Calculated properties

- diamond cubic silicon, bismuth–silicon defect pair (Bi_Si–Si_i), energetically preferred configuration in each charge state: DD-r2SCAN relaxation volume (charge +1, Fermi level at the valence band top) 25.8 Å³, relaxation volume (charge +1, Fermi level at the conduction band bottom) 23.1 Å³, slope of the formation energy with tensile biaxial strain in the (001) plane (charge +1, Fermi level at the valence band top, minimum over orientations) -202 meV/%, slope of the formation energy with tensile biaxial strain in the (001) plane (charge +1, Fermi level at the valence band top, maximum over orientations) -202 meV/%, slope of the formation energy with tensile strain under uniaxial stress along [110] (charge +1, Fermi level at the valence band top, minimum over orientations) -127 meV/%, slope of the formation energy with tensile strain under uniaxial stress along [110] (charge +1, Fermi level at the valence band top, maximum over orientations) -62 meV/%
- zinc-blende aluminium phosphide, antimony on the phosphorus site (SbP), zero net charge: PBEsol (partly with r2SCAN force constants) + T-matrix (remark: not checked against measurements) lowest resonant phonon-scattering frequency (sharp or broad, from the scattering phase shifts) 2.3 THz
- α-cristobalite SiO2(101) with 4.9 single silanols per nm², band of the symmetric In-C stretch of CH3 bonded to In (one mode per cell) at the reacting site after the step O-SiMe3* + InMe3 → O-InMe2* + SiMe4 (earlier: SiMe3(NMe2) binds at O-H and loses NMe2 as HNMe2), 1.6 nm² cell: r2SCAN+rVV10 (remark: the product may have lower forms) mean length of the stretching bonds 2.138 Å, Cartesian force constant between the bond's two atoms (along the bond) 10.5 eV/Å²
- the aqueous cleavage of the B-O bond of B(OH)2-OSi(OH)3 (a cluster model of borosilicate glass) by HF, no further explicit waters, etchant at 1 mol/L, associative path: r2SCAN-D4/SMD//B3LYP-D4 (remark: this method missed its lab check) Gibbs energy of the reactant complex relative to the separated reactants (25 °C) 1.8 kJ/mol, Gibbs energy of the first intermediate relative to the separated reactants (adduct, 25 °C) 66.2 kJ/mol, Gibbs energy of the second transition state relative to the separated reactants (H transfer, 25 °C) 82.5 kJ/mol, Gibbs energy of the second intermediate relative to the separated reactants (adduct, 25 °C) 0.5 kJ/mol, Gibbs energy of the third transition state relative to the separated reactants (B-O breaks and H transfer, 25 °C) 91.3 kJ/mol, Gibbs energy of the product complex relative to the separated reactants (25 °C) -11.5 kJ/mol
- surface-hydroxylated anatase TiO2(001) (4.7 OH_t/nm²), surface Ti atom (bonded to 5 O, and to F of the adsorbate; 1.7 Å below the adsorbate-free surface's top heavy atom; one of 2 alike) beside intact adsorbed SiF4, adsorbate coverage of 0.78 per nm²: r2SCAN on r2SCAN+rVV10 geometries (remark: the real surface's full reconstruction is left out) Bader charge of Ti (ground state) 2.33 e, Bader charge of Ti (with the core hole, counting its charge) 2.14 e, range of the initial-state Ti 2p3/2 shifts over the like atoms (highest less lowest) 0.14 eV
- uncovered (0001) face of cobalt, C atom (bonded to 3 F and C) of intact adsorbed CF3COOH, adsorbate coverage of 1.19 per nm²: RPBE ΔSCF on r2SCAN+rVV10 geometries (remark: its lab check passed, but had no case like this) core-level C 1s binding energy (from the Fermi level, calibrated to one measured line) 291.27 eV
- amorphous mixed oxide of indium, gallium and zinc in the atomic proportions 2:1:1, In atom (bonded to 6 O; 3.47 Å from the defect) at an O vacancy holding two H (charge 0; as two H on metals; the missing O was bonded to 1 In, 2 Ga and 1 Zn; nearest metals Ga at 1.7 Å, Zn at 1.8 Å, In at 2.2 Å, Ga at 3.1 Å and In at 3.7 Å): HSE06 on r2SCAN geometries (remark: such values missed their lab check, which had only other elements; a learned potential made the glass) quadrupole coupling C_Q of ¹¹⁵In 206 MHz
- OH/H2O (3:1) on GaN(0001), one ligand per top Ga atom, recoil ejection of N from the surface, T = 0 K, cell area A = 1.05 nm², outward recoil ⊥ surface, N bound to 4 substrate Ga atoms, height −2.95 Å relative to the topmost atom: r2SCAN molecular dynamics (remark: not checked against measurements) threshold recoil energy 11.6 eV, ratio of the threshold recoil energy to the frozen-atom removal energy 1.30